{"formula": "MgTiIrAl(110) slab", "sg": "F4̄3m", "case": "top layer MgTiIrAl, then MgTiIrAl", "xc": "r2SCAN", "directionally averaged tensile surface stress [N/m]": 2.4}